Computed values

Within r2SCAN, InGaN2 (P-4m2) is found to have an average volume per atom of 13.4 Å³ per atom.
Within r2SCAN, Ti2Si3C5 (R3m) is found to have an average volume per atom of 11.4 Å³ per atom.